Relaxed structures from a DFT study of interstitial H near the interface of nitrided SiO2 on 4H-SiC(11-20)

They can include metastable forms and reference structures, such as a clean host or a free molecule. Learned potentials proposed many of the starting structures, and made any amorphous part.

A periodic cell (C68H5N12O60Si107, charge +1), relaxed in r2SCAN:
252
Lattice="10.6618 0 0 0 10.0772 0 0.2082 1.0451 27.3764" pbc="T T T"
Si 2.63 0.169 0.604
C 2.72 2.129 0.564
Si 0.944 2.88 0.639
Si 8.008 0.396 0.733
Si 9.945 5.384 0.682
Si 6.189 7.814 0.715
C 6.296 9.687 0.704
Si 6.264 2.851 0.782
Si 4.583 5.285 0.779
Si 0.926 7.841 0.775
N 7.851 2.148 0.908
N 0.87 4.643 0.851
N 6.208 4.604 0.897
N 4.616 7.037 0.908
N 10.001 7.134 0.898
N 0.999 9.604 0.852
C 0.038 2.127 2.135
C 8.93 4.666 2.124
C 3.614 9.658 2.131
Si 0.071 0.238 2.174
Si 5.371 0.262 2.203
C 5.345 2.145 2.246
Si 3.58 2.744 2.205
Si 8.909 2.776 2.176
C 3.578 4.641 2.221
Si 1.815 5.272 2.203
Si 7.16 5.283 2.198
C 1.868 7.153 2.221
C 7.199 7.17 2.153
Si 3.639 7.752 2.211
Si 8.974 7.798 2.182
C 8.958 9.699 2.16
Si 2.716 0.218 3.713
Si 8.066 0.248 3.737
C 2.692 2.118 3.731
Si 0.917 2.752 3.724
C 0.932 4.644 3.75
Si 9.819 5.282 3.726
Si 6.294 7.798 3.734
C 0.936 9.686 3.743
C 6.283 9.69 3.731
C 8.062 2.15 3.753
Si 6.269 2.767 3.764
C 6.282 4.66 3.761
Si 4.491 5.274 3.763
C 4.513 7.175 3.769
C 9.826 7.183 3.751
Si 0.953 7.794 3.756
Si 0.059 0.24 5.284
Si 5.393 0.239 5.273
C 0.05 2.134 5.28
C 5.381 2.135 5.292
Si 3.599 2.751 5.277
Si 8.938 2.762 5.29
C 3.603 4.641 5.294
C 8.938 4.651 5.276
Si 1.825 5.273 5.285
Si 7.163 5.283 5.29
C 1.839 7.17 5.291
C 7.173 7.178 5.278
Si 3.618 7.797 5.292
Si 8.947 7.8 5.286
C 3.613 9.686 5.269
C 8.944 9.689 5.281
C 2.717 2.134 6.826
C 8.049 2.138 6.833
Si 0.941 2.758 6.818
Si 6.271 2.762 6.824
C 0.942 4.646 6.828
C 6.274 4.651 6.831
Si 4.497 5.277 6.826
Si 9.831 5.281 6.816
C 4.504 7.174 6.833
C 9.836 7.175 6.825
Si 0.95 7.797 6.823
Si 6.28 7.8 6.813
C 0.948 9.686 6.831
C 6.278 9.688 6.816
Si 2.723 10.317 6.815
Si 8.055 10.321 6.819
Si 5.39 10.321 8.348
C 5.383 2.138 8.361
C 10.717 2.134 8.365
Si 3.607 2.76 8.365
Si 8.94 2.759 8.367
C 3.608 4.649 8.368
C 8.941 4.648 8.362
Si 1.832 5.279 8.359
Si 7.167 5.283 8.359
C 1.841 7.173 8.36
C 7.173 7.176 8.351
Si 3.616 7.8 8.364
Si 8.949 7.799 8.355
C 3.612 9.69 8.364
C 8.947 9.687 8.362
Si 10.723 10.318 8.37
C 2.716 2.136 9.92
C 8.048 2.137 9.915
Si 0.937 2.755 9.903
Si 6.271 2.764 9.89
C 0.943 4.644 9.903
C 6.277 4.653 9.904
Si 4.502 5.282 9.897
Si 9.828 5.276 9.897
C 4.514 7.179 9.909
C 9.844 7.171 9.894
Si 0.96 7.795 9.892
Si 6.291 7.802 9.882
C 0.952 9.685 9.927
C 6.283 9.69 9.883
Si 2.727 10.318 9.908
Si 8.061 10.32 9.897
C 10.712 2.13 11.449
C 5.388 2.15 11.429
C 3.624 4.658 11.443
Si 1.838 5.268 11.429
Si 7.158 5.288 11.434
C 1.856 7.176 11.424
C 7.185 7.184 11.418
Si 3.635 7.802 11.445
Si 8.973 7.801 11.424
C 8.947 9.692 11.446
Si 5.404 10.326 11.407
Si 8.927 2.747 11.46
Si 3.599 2.766 11.456
C 8.93 4.642 11.451
C 3.616 9.698 11.461
Si 10.724 10.31 11.473
C 8.026 2.127 13.044
Si 0.897 2.721 13.014
Si 6.261 2.771 12.977
C 0.939 4.626 12.985
C 6.271 4.662 13.028
Si 4.487 5.291 12.995
Si 9.853 5.284 12.955
C 4.565 7.173 13.02
C 9.898 7.171 12.966
Si 1.005 7.79 12.976
Si 6.329 7.804 12.967
C 6.299 9.696 12.951
Si 2.71 10.337 13.005
Si 8.078 10.3 13.006
C 2.674 2.145 13.053
C 0.958 9.677 13.084
N 10.582 2.006 14.336
N 5.237 2.147 14.268
N 3.505 4.635 14.331
N 2.026 7.108 14.259
N 7.331 7.149 14.278
Si 1.886 5.37 14.414
Si 7.262 5.395 14.443
Si 8.948 7.822 14.436
N 9.013 9.583 14.356
Si 5.349 10.461 14.355
Si 8.997 2.763 14.535
Si 3.655 2.881 14.468
C 9.002 4.668 14.548
Si 3.6 7.821 14.465
C 3.657 9.683 14.491
Si 10.603 10.33 14.559
H 3.141 10.047 15.39
O 6.336 10.104 15.581
O 0.924 5.158 15.742
H 8.416 2.276 15.809
O 6.488 5.014 15.84
O 9.634 7.109 15.763
Si 9.981 5.497 15.915
O 4.233 7.318 15.922
O 3.191 2.554 16.021
O 0.443 9.887 16.083
Si 6.421 10.057 17.149
O 4.172 4.739 17.193
Si 5.758 4.994 17.227
Si 3.351 3.337 17.436
O 9.522 5.04 17.409
Si 4.561 7.699 17.425
O 7.768 9.319 17.575
O 5.167 9.154 17.674
Si 0.523 9.953 17.708
O 6.463 1.452 17.753
O 5.86 6.608 17.839
O 0.396 1.42 18.14
O 1.919 3.568 18.105
O 6.439 4.024 18.296
O 1.951 9.41 18.258
H 6.601 6.948 18.406
O 4.264 2.531 18.518
O 3.434 7.349 18.497
O 10.073 9.104 18.56
Si 5.867 2.56 18.741
Si 0.963 2.632 19.028
Si 9.88 4.986 18.983
Si 8.521 9.207 18.996
O 0.41 6.042 19.305
O 10.339 3.512 19.447
Si 2.712 8.523 19.38
O 7.816 7.852 19.624
O 8.606 5.415 19.91
O 8.245 10.447 20
O 3.915 9.32 20.089
O 6.355 2.284 20.228
O 1.84 2.121 20.276
O 1.742 7.913 20.51
Si 0.61 6.791 20.734
Si 8.394 6.797 20.748
Si 7.214 1.143 21.004
O 9.831 7.431 21.161
Si 4.535 9.764 21.52
O 6.124 10.113 21.481
Si 2.343 1.825 21.774
O 3.743 1.035 21.882
O 0.976 5.72 21.885
O 7.411 6.601 21.994
O 8.07 1.923 22.13
O 1.163 0.962 22.475
O 4.277 8.547 22.543
O 2.628 3.172 22.625
O 9.679 4.088 22.642
O 7.002 4.197 22.916
Si 8.324 3.253 23.046
Si 10.821 5.144 23.17
Si 6.818 5.769 23.291
O 5.284 6.28 23.551
Si 4.922 7.856 23.858
O 10.145 6.362 23.953
O 6.377 8.51 24.049
Si 1.011 10.838 24.078
Si 2.307 3.396 24.202
O 1.204 4.561 24.24
O 10.121 10.708 24.434
O 1.913 9.59 24.522
O 8.573 2.776 24.575
O 7.678 5.968 24.651
O 1.625 2.066 24.815
O 8.866 8.251 25.038
O 7.544 10.515 24.997
O 3.597 3.742 25.088
Si 9.08 6.654 25.117
O 3.994 8.207 25.143
Si 8.881 1.317 25.199
Si 7.411 8.928 25.196
Si 2.843 9.169 25.779
Si 4.041 3.99 26.624
O 9.53 6.12 26.574
O 6.889 8.395 26.619
O 3.389 10.488 26.615
O 9.157 1.298 26.78
O 5.595 3.472 26.828
H 0.408 3.613 26.78
O 4.11 5.62 26.843
O 1.873 8.366 26.793
H 5.965 11.081 27.191

A periodic cell (C68H5N12O60Si107, charge +1), relaxed in r2SCAN:
252
Lattice="10.6618 0 0 0 10.0772 0 0.2082 1.0451 27.3764" pbc="T T T"
Si 2.639 0.173 0.601
C 2.729 2.133 0.566
Si 0.954 2.884 0.638
Si 8.02 0.402 0.73
Si 9.955 5.388 0.684
Si 6.201 7.818 0.715
C 6.307 9.691 0.707
Si 6.273 2.856 0.784
Si 4.592 5.289 0.78
Si 0.938 7.845 0.776
N 7.858 2.153 0.915
N 0.88 4.646 0.859
N 6.216 4.609 0.903
N 4.628 7.04 0.914
N 10.013 7.138 0.907
N 1.009 9.608 0.858
C 0.046 2.131 2.138
C 8.939 4.67 2.13
C 3.623 9.662 2.134
Si 0.079 0.242 2.174
Si 5.38 0.267 2.202
Si 3.588 2.747 2.204
Si 8.917 2.78 2.178
C 3.587 4.645 2.225
Si 1.824 5.276 2.206
Si 7.169 5.288 2.2
C 1.878 7.157 2.228
C 7.208 7.175 2.161
Si 3.649 7.756 2.211
Si 8.983 7.802 2.184
C 8.966 9.703 2.164
C 5.353 2.15 2.25
Si 2.724 0.222 3.712
Si 8.074 0.252 3.736
C 2.699 2.121 3.733
Si 0.924 2.755 3.724
Si 9.826 5.286 3.728
Si 6.302 7.802 3.736
C 0.943 9.69 3.747
C 6.291 9.694 3.735
C 8.069 2.154 3.757
Si 6.277 2.77 3.765
C 0.939 4.648 3.755
C 6.289 4.664 3.766
Si 4.499 5.278 3.763
C 4.521 7.178 3.773
C 9.834 7.187 3.757
Si 0.961 7.797 3.758
Si 0.065 0.243 5.284
Si 5.399 0.242 5.274
C 0.056 2.137 5.283
C 5.387 2.138 5.296
Si 3.605 2.754 5.276
Si 8.945 2.765 5.29
C 3.609 4.644 5.297
C 8.944 4.654 5.281
Si 1.831 5.276 5.286
Si 7.169 5.286 5.292
C 1.846 7.174 5.296
C 7.179 7.181 5.287
Si 3.624 7.8 5.293
Si 8.954 7.804 5.288
C 3.619 9.689 5.272
C 8.95 9.692 5.285
C 2.722 2.137 6.828
C 8.054 2.141 6.836
Si 0.946 2.76 6.818
Si 6.276 2.764 6.825
C 0.947 4.649 6.832
C 6.279 4.654 6.836
Si 4.502 5.28 6.827
Si 9.836 5.283 6.817
C 4.509 7.176 6.838
C 9.841 7.178 6.831
Si 0.955 7.801 6.824
Si 6.284 7.803 6.817
C 0.952 9.689 6.834
C 6.283 9.69 6.821
Si 2.728 10.321 6.814
Si 8.06 10.324 6.819
Si 5.393 10.323 8.349
C 5.387 2.14 8.365
C 10.72 2.137 8.367
Si 3.61 2.762 8.365
Si 8.944 2.761 8.367
C 8.945 4.65 8.366
C 3.613 4.651 8.371
Si 1.836 5.281 8.36
Si 7.171 5.284 8.361
C 1.845 7.176 8.364
C 7.177 7.178 8.364
Si 3.619 7.803 8.364
Si 8.953 7.802 8.357
C 3.616 9.692 8.367
C 8.95 9.69 8.367
Si 0.065 10.321 8.37
C 2.719 2.139 9.921
C 8.05 2.138 9.919
Si 0.94 2.756 9.903
Si 6.274 2.765 9.891
C 0.946 4.646 9.905
C 6.279 4.655 9.908
Si 4.503 5.284 9.898
Si 9.832 5.276 9.898
C 4.515 7.181 9.915
C 9.844 7.172 9.9
Si 0.961 7.799 9.891
Si 6.289 7.805 9.887
C 0.953 9.688 9.93
C 6.286 9.691 9.89
Si 2.729 10.321 9.906
Si 8.063 10.322 9.898
C 5.388 2.154 11.431
C 3.627 4.662 11.444
Si 1.839 5.269 11.43
Si 7.163 5.277 11.436
C 1.848 7.177 11.426
C 7.193 7.178 11.446
Si 3.626 7.807 11.443
Si 8.977 7.808 11.422
C 8.949 9.694 11.45
Si 5.399 10.335 11.406
C 10.714 2.132 11.45
Si 8.931 2.745 11.461
Si 3.597 2.769 11.458
C 8.933 4.641 11.454
C 3.616 9.701 11.461
Si 10.729 10.313 11.476
Si 6.28 7.838 12.917
C 8.03 2.126 13.05
C 2.678 2.15 13.048
Si 0.904 2.726 13.013
Si 6.257 2.756 12.983
C 0.94 4.63 12.987
C 6.273 4.657 13.024
Si 4.479 5.29 13.001
Si 9.855 5.273 12.958
C 4.552 7.177 13.023
C 9.883 7.165 12.968
Si 1.01 7.794 12.98
C 6.298 9.706 12.957
Si 2.713 10.344 13.006
Si 8.084 10.304 13.008
C 0.958 9.681 13.086
N 10.593 2.014 14.336
N 5.24 2.142 14.278
N 3.502 4.631 14.323
N 2.019 7.11 14.256
Si 1.889 5.371 14.421
N 7.298 7.183 14.359
Si 9.034 7.856 14.444
N 9.03 9.592 14.362
Si 5.348 10.456 14.385
Si 9.006 2.75 14.546
Si 3.649 2.875 14.483
Si 7.248 5.277 14.475
Si 3.589 7.834 14.489
C 3.65 9.695 14.487
C 9.006 4.664 14.556
Si 10.631 10.345 14.579
H 6.834 7.499 15.219
H 3.141 10.052 15.394
O 6.344 10.038 15.584
O 0.919 5.159 15.737
H 8.424 2.267 15.816
O 6.453 4.989 15.833
O 9.64 7.113 15.768
Si 9.985 5.493 15.943
O 4.245 7.339 15.896
O 3.148 2.528 16.007
O 0.459 9.895 16.089
O 4.143 4.692 17.139
Si 6.381 10.022 17.181
Si 5.718 5.064 17.266
Si 3.326 3.323 17.432
O 9.524 5.052 17.42
Si 4.617 7.615 17.452
O 5.112 9.14 17.645
O 7.751 9.322 17.6
O 6.405 1.44 17.726
Si 0.529 9.976 17.733
O 5.83 6.588 17.781
O 0.373 1.449 18.122
O 1.888 3.574 18.088
O 6.404 4.007 18.258
O 1.953 9.452 18.29
O 3.384 7.337 18.444
O 4.221 2.507 18.515
O 10.068 9.135 18.555
Si 5.83 2.564 18.717
Si 0.933 2.656 19.027
Si 9.86 5.017 19.011
Si 8.52 9.266 19.022
O 0.419 6.042 19.319
Si 2.73 8.507 19.36
O 10.307 3.53 19.451
O 7.88 8.006 19.796
O 8.598 5.482 19.917
O 8.263 10.579 19.941
O 3.953 9.276 20.073
O 6.313 2.308 20.213
O 1.806 2.144 20.278
O 1.769 7.904 20.509
Si 0.647 6.778 20.754
Si 8.418 6.854 20.788
Si 7.209 1.19 20.975
O 9.887 7.396 21.238
Si 4.562 9.762 21.488
O 6.148 10.131 21.457
O 3.748 1.03 21.822
Si 2.35 1.822 21.755
O 1.029 5.695 21.897
O 7.449 6.62 22.044
O 8.055 1.954 22.123
O 1.181 0.955 22.475
O 2.651 3.156 22.626
O 9.685 4.101 22.642
O 4.302 8.577 22.552
O 7.004 4.209 22.943
Si 8.328 3.269 23.045
Si 0.181 5.139 23.169
Si 6.834 5.784 23.309
O 5.299 6.295 23.571
Si 4.943 7.874 23.857
O 10.176 6.352 23.973
O 6.397 8.523 24.062
Si 1.029 10.831 24.075
Si 2.323 3.383 24.197
O 1.209 4.534 24.247
O 10.14 10.711 24.441
O 1.919 9.577 24.528
O 8.59 2.781 24.573
O 7.69 5.973 24.679
O 1.656 2.049 24.821
O 8.891 8.252 25.049
O 7.566 10.518 25.02
O 3.609 3.741 25.09
Si 9.099 6.652 25.12
Si 8.901 1.326 25.198
O 4.016 8.216 25.151
Si 7.437 8.929 25.202
Si 2.857 9.168 25.778
Si 4.051 3.994 26.62
O 9.542 6.12 26.585
O 6.914 8.395 26.63
O 3.398 10.489 26.621
O 9.178 1.315 26.785
O 5.603 3.475 26.834
H 0.415 3.617 26.783
O 4.118 5.622 26.848
O 1.892 8.366 26.804
H 5.976 11.083 27.192

A periodic cell (C68H5N12O60Si107, charge -1), relaxed in r2SCAN:
252
Lattice="10.6618 0 0 0 10.0772 0 0.2082 1.0451 27.3764" pbc="T T T"
Si 2.634 0.164 0.594
C 2.721 2.125 0.558
Si 0.946 2.875 0.632
Si 8.017 0.399 0.719
Si 9.946 5.38 0.675
Si 6.198 7.81 0.71
C 6.302 9.685 0.7
Si 6.263 2.848 0.781
Si 4.584 5.281 0.775
Si 0.937 7.834 0.767
N 1.004 9.598 0.848
N 7.848 2.149 0.91
N 0.873 4.638 0.851
N 6.208 4.601 0.897
N 4.623 7.033 0.905
N 10.01 7.13 0.896
C 0.038 2.122 2.13
C 8.931 4.663 2.122
C 3.616 9.654 2.126
Si 0.073 0.233 2.168
Si 5.374 0.258 2.199
C 5.344 2.141 2.244
Si 3.579 2.739 2.2
Si 8.908 2.773 2.175
C 3.579 4.637 2.217
Si 1.815 5.267 2.202
Si 7.161 5.279 2.198
C 1.872 7.148 2.219
C 7.202 7.167 2.153
Si 3.644 7.747 2.207
Si 8.978 7.794 2.178
C 8.96 9.696 2.152
Si 2.717 0.213 3.711
Si 8.067 0.243 3.734
C 2.69 2.113 3.725
C 8.061 2.146 3.749
Si 0.914 2.746 3.722
C 0.931 4.639 3.746
Si 9.817 5.278 3.726
C 9.827 7.179 3.748
Si 6.295 7.793 3.735
C 0.935 9.682 3.738
C 6.283 9.686 3.729
Si 6.267 2.761 3.764
C 6.281 4.656 3.759
Si 4.49 5.269 3.762
C 4.514 7.17 3.765
Si 0.954 7.788 3.754
Si 0.057 0.234 5.284
Si 5.391 0.234 5.277
C 0.046 2.128 5.274
C 5.378 2.129 5.289
Si 3.596 2.745 5.277
Si 8.934 2.756 5.291
C 3.6 4.635 5.289
C 8.935 4.646 5.272
Si 1.822 5.267 5.286
Si 7.159 5.278 5.293
C 1.837 7.165 5.286
C 7.171 7.172 5.277
Si 3.616 7.791 5.292
Si 8.946 7.795 5.287
C 3.61 9.68 5.264
C 8.941 9.684 5.277
C 2.713 2.127 6.82
C 8.044 2.132 6.828
Si 0.936 2.751 6.82
Si 6.266 2.755 6.829
C 0.937 4.64 6.822
C 6.27 4.645 6.828
Si 4.492 5.271 6.829
Si 9.825 5.275 6.82
C 4.499 7.168 6.826
C 9.831 7.169 6.82
Si 0.946 7.791 6.823
Si 6.276 7.794 6.818
C 0.943 9.68 6.825
C 6.273 9.682 6.816
Si 2.719 10.311 6.819
Si 8.051 10.314 6.823
C 1.835 7.167 8.35
C 7.166 7.17 8.348
C 5.377 2.131 8.357
C 10.71 2.127 8.357
Si 3.6 2.752 8.371
Si 8.932 2.752 8.373
C 3.602 4.642 8.361
C 8.934 4.641 8.358
Si 1.825 5.271 8.363
Si 7.159 5.276 8.367
Si 3.611 7.793 8.367
Si 8.942 7.792 8.36
C 3.606 9.683 8.36
C 8.94 9.681 8.36
Si 5.385 10.314 8.362
Si 10.717 10.311 8.375
C 2.709 2.129 9.914
C 8.04 2.13 9.91
Si 0.929 2.747 9.908
Si 6.262 2.756 9.901
C 0.934 4.636 9.894
C 6.269 4.646 9.901
Si 4.494 5.274 9.902
Si 9.818 5.269 9.905
C 4.505 7.171 9.898
C 9.834 7.165 9.888
Si 0.951 7.788 9.891
Si 6.282 7.796 9.893
C 0.944 9.678 9.92
C 6.274 9.684 9.893
Si 2.722 10.309 9.917
Si 8.052 10.312 9.909
C 5.381 2.141 11.427
C 10.701 2.123 11.438
C 3.615 4.649 11.433
C 8.919 4.634 11.445
Si 1.829 5.26 11.432
Si 7.145 5.28 11.45
C 1.844 7.168 11.404
C 7.171 7.177 11.418
Si 3.628 7.793 11.448
Si 8.957 7.795 11.431
C 8.936 9.687 11.445
Si 5.399 10.316 11.446
Si 8.915 2.739 11.471
Si 3.591 2.756 11.467
C 3.611 9.689 11.457
Si 10.714 10.302 11.481
C 2.666 2.137 13.042
C 8.018 2.12 13.041
Si 0.891 2.713 13.013
Si 6.245 2.758 12.997
C 0.925 4.617 12.972
C 6.262 4.653 13.024
Si 4.478 5.282 13.002
Si 9.838 5.277 12.963
C 4.547 7.164 12.999
C 9.878 7.165 12.954
Si 0.983 7.783 12.963
Si 6.313 7.798 12.988
C 6.292 9.688 12.989
Si 2.712 10.328 13.019
Si 8.063 10.293 13.03
C 0.951 9.671 13.069
N 1.995 7.095 14.211
N 10.576 1.997 14.319
N 5.22 2.133 14.255
N 3.484 4.615 14.303
N 7.323 7.128 14.271
N 9.018 9.573 14.345
Si 1.88 5.363 14.409
Si 8.928 7.816 14.447
Si 8.989 2.755 14.549
Si 3.652 2.862 14.482
C 8.994 4.661 14.545
Si 7.234 5.374 14.483
Si 3.571 7.81 14.46
C 3.648 9.672 14.487
Si 5.376 10.438 14.475
Si 10.603 10.322 14.565
H 3.131 10.005 15.397
O 0.915 5.145 15.725
O 9.646 7.102 15.744
O 6.322 10.127 15.698
H 8.415 2.255 15.809
O 6.468 4.948 15.834
O 4.111 7.2 15.85
Si 9.976 5.492 15.916
O 3.162 2.513 16.008
O 0.468 9.887 16.066
O 4.16 4.686 17.119
Si 5.724 5.129 17.251
Si 4.561 7.645 17.343
O 6.519 1.767 17.399
Si 3.389 3.302 17.432
O 9.538 5.045 17.407
O 4.909 9.187 17.385
Si 6.294 10.167 17.406
O 7.771 9.428 17.535
O 5.801 6.667 17.715
Si 0.52 9.96 17.707
O 0.356 1.438 18.102
O 1.94 3.537 18.089
O 1.949 9.475 18.29
O 6.389 4.179 18.357
O 3.362 7.323 18.399
O 4.307 2.512 18.515
O 10.073 9.096 18.516
Si 5.945 2.635 18.614
Si 8.505 9.278 18.946
H 6.076 10.232 18.924
Si 0.946 2.637 18.99
Si 9.879 5.012 18.985
O 0.436 6.043 19.3
Si 2.752 8.502 19.311
O 10.341 3.533 19.436
O 7.886 7.991 19.727
O 8.636 5.471 19.922
O 3.976 9.249 20.049
O 8.397 10.527 19.997
O 6.467 2.339 20.108
O 1.793 2.116 20.263
O 1.789 7.914 20.486
Si 0.658 6.8 20.717
Si 8.432 6.872 20.733
Si 7.264 1.181 20.895
O 9.897 7.408 21.216
Si 4.604 9.777 21.429
O 6.174 10.186 21.477
Si 2.357 1.804 21.723
O 3.752 1.021 21.793
O 1.039 5.722 21.881
O 7.47 6.642 22.012
O 8.072 1.956 22.097
O 1.189 0.949 22.47
O 4.336 8.605 22.526
O 2.656 3.137 22.609
O 9.695 4.113 22.637
O 7.016 4.223 22.918
Si 8.332 3.266 23.002
Si 0.192 5.156 23.14
Si 6.854 5.801 23.262
O 5.317 6.31 23.541
Si 4.957 7.889 23.821
O 10.199 6.361 23.974
O 6.412 8.525 24.062
Si 1.027 10.835 24.062
Si 2.323 3.379 24.17
O 1.222 4.541 24.22
O 10.14 10.715 24.439
O 8.583 2.786 24.546
O 1.906 9.578 24.532
O 7.7 5.986 24.648
O 1.652 2.053 24.813
O 7.567 10.519 25.031
O 3.604 3.734 25.079
Si 9.106 6.652 25.103
O 4.02 8.221 25.122
O 8.903 8.255 25.059
Si 8.897 1.34 25.181
Si 7.447 8.929 25.2
Si 2.861 9.163 25.763
Si 4.041 3.986 26.609
O 9.534 6.114 26.575
O 6.918 8.391 26.628
O 3.399 10.483 26.614
O 9.174 1.334 26.773
O 5.594 3.468 26.829
H 0.411 3.612 26.774
O 4.11 5.614 26.842
O 1.903 8.359 26.798
H 5.97 11.074 27.186
